Simulation summary

Crystal & Symmetry & Case & Theory & Remark & Result \\
\hline
aqueous F⁻-assisted H₂O₂ oxidation of the Si-Si bond of SiF₃-SiH₃, a cluster model for silicon & - & 3 further explicit waters, etchant at 1 mol/L, its parts already together, multistep oxidation & PBE0-D3(BJ)/SMD//B3LYP-D4 & this method missed its lab check; in ωB97M-V/SMD it lies below a neighboring minimum, so is no barrier from that side & Gibbs energy at 25 °C of the 2nd TS (Si–O bond formation, 2 hydrogen transfers) minus that of the separated reactants 18.0 kJ mol⁻¹ \\
F-terminated m-ZrO₂(1̄11) (18.0 F nm⁻²) & - & reaction ZrBr2* + F* + HBr(g) → ZrBr3* + HF(g) at a top Zr atom (originally bonded to 6 F; already out on the surface, 6.4 Å from its lattice site), in a rebuilt form of the surface, 1.33 nm² cell & HSE06-D3(BJ)//r²SCAN+rVV10 & not checked against measurements; the surface has many rebuilt forms, and lower ones may exist; the surface is metastable, as it has a lower form & reaction energy of ligand uptake 0.11 eV \\
amorphous mixed oxide of indium, gallium and zinc in the atomic proportions 2:1:1 & - & hydroxyl's O at an O vacancy holding two H (charge +2) & HSE06 on r²SCAN geometries & such values missed their lab check; a learned potential made the glass; some sites include a lasting rearrangement of the glass & absolute value of C_Q(¹⁷O), averaged over 8 sites 5.90 MHz; minimum magnitude of the ¹⁷O quadrupolar coupling constant C_Q over 8 sites 4.64 MHz; ¹⁷O C_Q magnitude (max of 8 sites) 6.67 MHz; 1σ spread in the magnitude of C_Q(¹⁷O) across 8 sites 0.80 MHz \\
CSi & P6₃mc, no. 186 & interstitial He at the C core of the basal 90° Shockley partial, 4H polytype, Burgers vector 1/3⟨1-100⟩, line along ⟨11-20⟩, glide plane (0001), core structure: glide set, with the double-period reconstruction, one defect per 12.3 Å of line & r²SCAN & - & distance between helium and its closest atom in the bulk, charge 0 2.01 Å; Löwdin atomic charge on He in the bulk (q = 0) 0.11 e; ΔV_rel (bulk, q = 0) 3.5 Å³ \\
hydroxylated α-Al₂O₃(0001) surface with 15.3 bridging OH groups per nm² & - & gain peak (mostly the O-H stretch of hydrogen-bonded OH bonded to two Al and Hf; the higher in wavenumber of 2 such) in the infrared difference spectrum (after less before, reacting groups only, field normal to the surface, 20 cm-1 line width) of the step O-H* + HfBr4 → O-HfBr3* + HBr, 1.4 nm² cell & r²SCAN+rVV10 & such values missed their lab check in r2SCAN+rVV10; the product may have lower forms & harmonic vibrational frequency 3389 cm⁻¹ \\
amorphous mixed oxide of indium, gallium and zinc in the atomic proportions 1:2:1 & - & Ga atom (bonded to 4 O; 3.00 Å from the defect) at an O vacancy holding two H (charge 0; as two H on metals; the missing O was bonded to 2 Ga and 1 Zn; nearest metals Ga at 1.7 Å, Zn at 2.6 Å, Ga at 2.6 Å, Ga at 3.1 Å and Ga at 3.1 Å) & r²SCAN & not checked against measurements; a learned potential made the glass; includes a lasting rearrangement of the glass; with the core hole its sign may differ & initial-state gallium 1s core-electron binding energy minus its mean value in the film without defects -0.11 eV; change in the atom's initial-state Ga 1s binding energy on introducing the defect 0.08 eV \\
reaction consuming 5 MoOCl₄(g) and 32 SiHCl₃(g) and releasing 29 SiCl₄(g), 11 H₂(g) and 5 H₂O(g) per Mo₅Si₃(s) formed & - & - & CCSD(T) with measured sublimation enthalpies and rev-vdW-DF2's formation energy of the solid & - & reaction enthalpy ΔH at T = 298 K -22.81 eV \\
uncovered (111) face of iridium & - & C atom (in C4H10AlO; bonded to 3 H and Al) of the adsorbed product of the step AlMe2(OiPr) → AlMe(OiPr)* + Me*, coverage 0.98 per nm² & r²SCAN on r²SCAN+rVV10 geometries & the product may have lower forms & Bader charge on C in the ground state -0.69 e; Bader charge of C with the core hole (hole charge included) -1.36 e; gain in QTAIM electron population of the adsorbate due to the core hole (exaggerates the charge transfer) 0.52 \\
AlAs & F4̄3m, no. 216 & B on Al's site at the As core of the perfect 60° dislocation, Burgers vector 1/2⟨110⟩, line along ⟨110⟩, glide plane (111), core structure: glide set, with a 5/7 ring and a single period, one defect per 16.1 Å of line & HSE06 on r²SCAN geometries & not checked against measurements & lowest-formation-energy charge state in the dislocation core, EF at midgap 0.00 e; most stable charge state in the bulk with the Fermi level at mid-gap 0.00 e; charge transition level ε(+2/0) at the dislocation core, relative to the bulk VBM 1.01 eV \\
amorphous InGaZnO₄ slab bearing 6.9 OH per square nanometer of surface & - & band of the Ga-O stretch of OH bonded to Ga (mixed with the rock of CH3 bonded to Ga; the higher in wavenumber of 2 such; one mode per cell) at the reacting site before the step O-GaMe2* + H2O → O-GaMe(OH)* + CH4 (earlier: GaMe3 binds at O-H and loses Me as CH4), 1.2 nm² cell & r²SCAN+rVV10 & such values missed their lab check in r2SCAN+rVV10; one small patch, and a learned potential made the glass & harmonic vibrational frequency 693 cm⁻¹ \\
the gas-phase dissociative electron attachment e⁻ + ScCl2(NHtBu) → ScCl2⁻ + NHtBu & - & - & CCSD(T)//ωB97X-D3(BJ) & not checked against measurements; spin-contaminated & thermochemical threshold at 0 K 2.85 eV \\
free-standing (011) slab of polar orthorhombic (Pca21) ZrO₂ with 6 cation layers & - & polar axis c, bare & r²SCAN on r²SCAN+rVV10 geometries & not checked against measurements & total energy of the corresponding bulk phase relative to the bulk m-phase (P21/c) 50.0 meV per cation \\